Computed values

Within PET-OMat-S (machine-learned potential), B<sub>2</sub>LuRu<sub>3</sub> (#191) (-3% (0001) biaxial strain) is found to have an energy difference ΔE with respect to the unstrained lattice of 31.54 meV/atom and a mean biaxial stress (tension positive) of -13.81 GPa.

Within MACE-MPA-0 (machine-learned potential), Al<sub>3</sub>Co<sub>6</sub>TaTi<sub>2</sub> (#25) (+1.5% (001) biaxial strain) is found to have an energy difference ΔE with respect to the unstrained lattice of 4.083 meV/atom and a mean biaxial stress (tension positive) of 3.258 GPa.

Cr<sub>2</sub>MnO<sub>4</sub> (#216) (+1% (001) biaxial strain) was studied in rigid-ion Morse (force field), where its energy difference ΔE with respect to the unstrained lattice equals 1.142 meV/atom and its mean biaxial stress (tension positive) equals 1.654 GPa.

Fe<sub>6</sub>Ga<sub>6</sub>Hf (#71) (+1.5% (001) biaxial strain) was studied in PET-OMat-S (machine-learned potential), where its energy difference ΔE with respect to the unstrained lattice equals 4.954 meV/atom and its mean biaxial stress (tension positive) equals 3.722 GPa.

Within PET-OMat-S (machine-learned potential), cubic perovskite CoO<sub>3</sub>Sr ((001) in-plane biaxial strain of -2.4%, no out-of-plane cell relaxation) is found to have an energy difference ΔE with respect to the unstrained lattice of 12.21 meV/atom and a mean biaxial stress (tension positive) of -7.477 GPa.

zinc-blende InP (F-43m) (+1% biaxial strain in the (001) plane) was studied in GFN1-xTB (tight binding), where its energy difference ΔE with respect to the unstrained lattice equals 1.261 meV/atom and its mean biaxial stress (tension positive) equals 0.760 GPa.

Within PET-MAD-S 1.6+D3(BJ) (machine-learned potential), Cl<sub>4</sub>Hf (#13) (under uniaxial strain of -1% in the [100] direction) is found to have an energy difference ΔE with respect to the unstrained lattice of 0.156 meV/atom and a stress along the uniaxial loading direction (positive for tension) of -0.202 GPa.

PdPtSi<sub>2</sub> (#31) (+1% (010) biaxial strain) was studied in PET-OMAD-S (machine-learned potential), where its energy difference ΔE with respect to the unstrained lattice equals 2.032 meV/atom and its mean biaxial stress (tension positive) equals 2.180 GPa.

Within PET-OMAD-S (machine-learned potential), As<sub>2</sub>Ga<sub>5</sub>P<sub>2</sub>Sb (#119) (+1.2% (001) biaxial strain) is found to have an energy difference ΔE with respect to the unstrained lattice of 2.090 meV/atom and a mean biaxial stress (tension positive) of 1.200 GPa.

Within PET-OMat-S (machine-learned potential), MoSi<sub>6</sub>W<sub>2</sub> (#12) ([100] axis strained by +1.5%, remaining dimensions unchanged) is found to have an energy difference ΔE with respect to the unstrained lattice of 4.242 meV/atom and a stress along the uniaxial loading direction (positive for tension) of 6.514 GPa.

Within PBE, N<sub>2</sub>NbOSc (#65) ([010] axis strained by +2%, remaining dimensions unchanged) is found to have an energy difference ΔE with respect to the unstrained lattice of 4.554 meV/atom and a stress along the uniaxial loading direction (positive for tension) of 4.653 GPa.

Within PBEsol, a 2D sheet of ordered MoSe<sub>0.5</sub>S<sub>1.5</sub> (+1.2% uniaxial strain along the shortest lattice vector) is found to have an energy difference ΔE with respect to the unstrained lattice of 1.489 meV/atom and an in-plane uniaxial stress (+ tensile, − compressive) of 1.465 N/m.

F<sub>2</sub>HfN<sub>2</sub>Zr (#115) (under uniaxial strain of +1% in the [110] direction) was studied in PET-MAD-S 1.6 (machine-learned potential), where its energy difference ΔE with respect to the unstrained lattice equals 1.451 meV/atom and its stress along the uniaxial loading direction (positive for tension) equals 4.051 GPa.

Within PBEsol+D3(BJ)-ATM, α-quartz O<sub>2</sub>Si ((0001) in-plane biaxial strain of +3%, no out-of-plane cell relaxation) is found to have an energy difference ΔE with respect to the unstrained lattice of 5.733 meV/atom and a mean biaxial stress (tension positive) of 2.275 GPa.

Within SevenNet-l3i5 (machine-learned potential), AlGa<sub>2</sub>InO<sub>6</sub> (#8) (+1.6% (001) biaxial strain) is found to have an energy difference ΔE with respect to the unstrained lattice of 4.341 meV/atom and a mean biaxial stress (tension positive) of 3.750 GPa.

ordered Zr<sub>0.5</sub>Ti<sub>0.5</sub>N (#123) (+1% (110) biaxial strain) was studied in SevenNet-l3i5 (machine-learned potential), where its energy difference ΔE with respect to the unstrained lattice equals 3.919 meV/atom and its mean biaxial stress (tension positive) equals 5.547 GPa.

Within PET-OMat-S (machine-learned potential), chalcopyrite AgGaSe<sub>2</sub> (#122) ([100] axis strained by +1.6%, remaining dimensions unchanged) is found to have an energy difference ΔE with respect to the unstrained lattice of 1.371 meV/atom and a stress along the uniaxial loading direction (positive for tension) of 1.053 GPa.

Li2TiO3 (C2/c) (-2.4% biaxial strain in the (001) plane) was studied in CHGNet 0.3.0 (machine-learned potential), where its energy difference ΔE with respect to the unstrained lattice equals 6.177 meV/atom and its mean biaxial stress (tension positive) equals -4.773 GPa.

Within MACE-MPA-0 (machine-learned potential), zinc-blende CdSe (F-43m) (+0.5% uniaxial strain along [110]) is found to have an energy difference ΔE with respect to the unstrained lattice of 0.082 meV/atom and a stress along the uniaxial loading direction (positive for tension) of 0.173 GPa.

ordered Sn<sub>0.2</sub>Si<sub>0.8</sub>C (#156) ((11-20) in-plane biaxial strain of +1.5%, no out-of-plane cell relaxation) was studied in GFN1-xTB (tight binding), where its energy difference ΔE with respect to the unstrained lattice equals 7.768 meV/atom and its mean biaxial stress (tension positive) equals 6.894 GPa.

Ca2WTeO8 (I-4) (-1% biaxial strain in the (100) plane) was studied in PBEsol, where its energy difference ΔE with respect to the unstrained lattice equals 0.835 meV/atom and its mean biaxial stress (tension positive) equals -0.666 GPa.

Al<sub>2</sub>Se<sub>3</sub> (#164) (under uniaxial strain of +2.4% in the [1-100] direction) was studied in PBE+D3(BJ), where its energy difference ΔE with respect to the unstrained lattice equals 4.378 meV/atom and its stress along the uniaxial loading direction (positive for tension) equals 2.732 GPa.

LaNaO<sub>6</sub>Ti<sub>2</sub> (#121) ([001] axis strained by -2.25%, remaining dimensions unchanged) was studied in SevenNet-0 (machine-learned potential), where its energy difference ΔE with respect to the unstrained lattice equals 6.307 meV/atom and its stress along the uniaxial loading direction (positive for tension) equals -7.896 GPa.

HfZrTi2S8 (Cmm2) (-1% biaxial strain in the (001) plane) was studied in PBE, where its energy difference ΔE with respect to the unstrained lattice equals 1.958 meV/atom and its mean biaxial stress (tension positive) equals -1.362 GPa.

Within MACE-MPA-0 (machine-learned potential), NbO<sub>4</sub>V (#65) (under uniaxial strain of -4.5% in the [100] direction) is found to have an energy difference ΔE with respect to the unstrained lattice of 26.79 meV/atom and a stress along the uniaxial loading direction (positive for tension) of -16.87 GPa.

O<sub>4</sub>SiTi (#65) (+0.5% (010) biaxial strain) was studied in rigid-ion Morse (force field), where its energy difference ΔE with respect to the unstrained lattice equals 0.945 meV/atom and its mean biaxial stress (tension positive) equals 3.203 GPa.

GeSc<sub>2</sub>Se<sub>2</sub>Te<sub>2</sub> (#119) ((001) in-plane biaxial strain of -3.6%, no out-of-plane cell relaxation) was studied in WC, where its energy difference ΔE with respect to the unstrained lattice equals 39.02 meV/atom and its mean biaxial stress (tension positive) equals -7.412 GPa.

Within rigid-ion Morse (force field), AlO<sub>6</sub>Sc<sub>3</sub> (#8) (under uniaxial strain of +1.6% in the [010] direction) is found to have an energy difference ΔE with respect to the unstrained lattice of 2.195 meV/atom and a stress along the uniaxial loading direction (positive for tension) of 3.819 GPa.

Within PET-MAD-S 1.6 (machine-learned potential), Ag<sub>4</sub>Cu<sub>5</sub>SbSn<sub>2</sub> (#8) (-3% (001) biaxial strain) (remark: doubtful: it relaxed to a cell whose proportions differ from the given one's by over 8%) is found to have an energy difference ΔE with respect to the unstrained lattice of 6.115 meV/atom and a mean biaxial stress (tension positive) of -1.944 GPa.

Within PBEsol, ordered CoSi<sub>0.25</sub>Ge<sub>0.75</sub> (#146) (+1% (0001) biaxial strain) is found to have an energy difference ΔE with respect to the unstrained lattice of 2.716 meV/atom and a mean biaxial stress (tension positive) of 3.718 GPa.

demicheleite-(I) (BiIS) ([010] axis strained by +3%, remaining dimensions unchanged) was studied in PBE+D3(BJ), where its energy difference ΔE with respect to the unstrained lattice equals 4.731 meV/atom and its stress along the uniaxial loading direction (positive for tension) equals 1.647 GPa.

cubic perovskite AlLaO<sub>3</sub> (+1.6% (001) biaxial strain) was studied in PBEsol+D3(BJ), where its energy difference ΔE with respect to the unstrained lattice equals 6.913 meV/atom and its mean biaxial stress (tension positive) equals 6.327 GPa.